[WC] LuAlO3 in Imma, neutral Li interstitial, 40-atom cell: total magnetization of the cell = 0.965 Bohr magnetons, largest local magnetic moment (spin contribution) = 0.212 Bohr magnetons
[vdW-DF-cx] In7P3As4 in R3, Si substituting for P, 1 in 6 (remark: doubtful): total magnetization of the cell = 0.082 Bohr magnetons, largest local magnetic moment (spin contribution) = 0.015 Bohr magnetons
[HISS] HgAuRbS2 in P-1, No. 2, As_S center, 1 in 12 (remark: doubtful): total magnetization of the cell = 1 Bohr magnetons
[r2SCAN+rVV10] Sc2Ga2GeO8 in C2/m, neutral Sc vacancy, 26-atom cell: total magnetization of the cell = 3 Bohr magnetons, largest local magnetic moment (spin contribution) = 0.789 Bohr magnetons
[DFT (PBEsol)] wurtzite-stannite ZnCu2GeS4 in Pmn2_1, No. 31, Co_Cu center, 25% Co: total magnetization of the cell = 2 Bohr magnetons, largest local magnetic moment (spin contribution) = 1.567 Bohr magnetons
[DFT (LDA)] SnMnS4, neutral v_Mn center in a sheet, 36-atom cell (remark: doubtful: the moment doesn't fit the electron count, so bands are partly filled on this k-mesh): total magnetization of the cell = 11.92 Bohr magnetons, largest local magnetic moment (spin contribution) = 3.040 Bohr magnetons
[DFT (r2SCAN)] V2SrO6 in C2/m, No. 12, Ag_Sr center, 1 in 6: total magnetization of the cell = 1 Bohr magnetons, largest local magnetic moment (spin contribution) = 0.428 Bohr magnetons
[vdW-DF2] thortveitite-type In2Si2O7, Pd_In center, 1 in 6: total magnetization of the cell = 1 Bohr magnetons, largest local magnetic moment (spin contribution) = 0.600 Bohr magnetons
[HLE17] Cs3IrO4 in I4/mmm, Pt substituting for Ir, 1 in 4: total magnetization of the cell = 9.01 Bohr magnetons, largest local magnetic moment (spin contribution) = 0.930 Bohr magnetons
[DFT (r2SCAN)] InAlP2 in Pm, Pb substituting for In (site 3 of 3), 1 in 6 (remark: doubtful): total magnetization of the cell = 0.111 Bohr magnetons, largest local magnetic moment (spin contribution) = 0.020 Bohr magnetons
[DFT (LDA)] rock salt SrO, Ta_Sr center, 1 in 16 (remark: doubtful): total magnetization of the cell = 0.001 Bohr magnetons, largest local magnetic moment (spin contribution) = 0.000 Bohr magnetons
[DFT (r2SCAN)] Cu2HgSiS4 in Pmn21, Cr substituting for Hg, 1 in 4: total magnetization of the cell = 4 Bohr magnetons, largest local magnetic moment (spin contribution) = 3.539 Bohr magnetons
[DFT (r2SCAN)] HgRb6S4 in P6_3mc, No. 186, Br_S center (8-fold site), 1 in 16 (remark: doubtful: the moment doesn't fit the electron count, so bands are partly filled on this k-mesh): total magnetization of the cell = 0.551 Bohr magnetons, largest local magnetic moment (spin contribution) = 0.018 Bohr magnetons
[DFT (r2SCAN)] cotunnite HfO2 in Pnma, No. 62, Co_Hf center, 25% Co: total magnetization of the cell = 1 Bohr magnetons, largest local magnetic moment (spin contribution) = 1.026 Bohr magnetons
[HISS] Fe3LaSr2O9 in P-3m1, No. 164, Ru_Fe center (site 1 of 2), 1 in 9: total magnetization of the cell = 39 Bohr magnetons, largest local magnetic moment (spin contribution) = 3.977 Bohr magnetons
[r2SCAN+rVV10] MnCd4S5 in I-4, No. 82, I_S center (next to 3 Cd and 1 Mn), 1 in 15 (remark: doubtful: the moment doesn't fit the electron count, so bands are partly filled on this k-mesh): total magnetization of the cell = 14.89 Bohr magnetons, largest local magnetic moment (spin contribution) = 4.361 Bohr magnetons
[DFT (PBEsol)] BaVSnF6 in P1, neutral Sn interstitial, 27-atom cell: total magnetization of the cell = 9 Bohr magnetons, largest local magnetic moment (spin contribution) = 2.104 Bohr magnetons
[DFT (r2SCAN)] stannite SnHgCu2S4, Mo_Hg center, 1 in 4 (remark: doubtful: the moment doesn't fit the electron count, so bands are partly filled on this k-mesh): total magnetization of the cell = 1.052 Bohr magnetons, largest local magnetic moment (spin contribution) = 0.748 Bohr magnetons
[r2SCAN+rVV10] ZnFePO5 in P-1, neutral Fe-on-Zn antisite, 32-atom cell: total magnetization of the cell = 4 Bohr magnetons, largest local magnetic moment (spin contribution) = 3.929 Bohr magnetons
[r2SCAN+D3(BJ)-ATM] SnAgScS4 in Imma, No. 74, Bi_Sn center, 1 in 4 (remark: doubtful): total magnetization of the cell = 0.000 Bohr magnetons, largest local magnetic moment (spin contribution) = 0.000 Bohr magnetons
[DFT (PBEsol)] AcCd2BiO6 in R3, Ag substituting for Cd (site 2 of 2), 1 in 6 (remark: doubtful: the moment doesn't fit the electron count, so bands are partly filled on this k-mesh): total magnetization of the cell = 1.121 Bohr magnetons, largest local magnetic moment (spin contribution) = 0.409 Bohr magnetons
[SOGGA] FeAs2O in Pmc2_1, No. 26, neutral v_As center (4-fold site), 32-atom cell (remark: doubtful): total magnetization of the cell = 0.232 Bohr magnetons, largest local magnetic moment (spin contribution) = 3.165 Bohr magnetons
[DFT (PBEsol)] Sr2ScO3Cl in P4/nmm, neutral Cu interstitial, 28-atom cell (remark: doubtful: the moment doesn't fit the electron count, so bands are partly filled on this k-mesh): total magnetization of the cell = 0.748 Bohr magnetons, largest local magnetic moment (spin contribution) = 0.189 Bohr magnetons
[DFT (PBEsol)] NbCo2 in Fd-3m, Cr substituting for Nb, 1 in 8 (remark: doubtful): total magnetization of the cell = 6.136 Bohr magnetons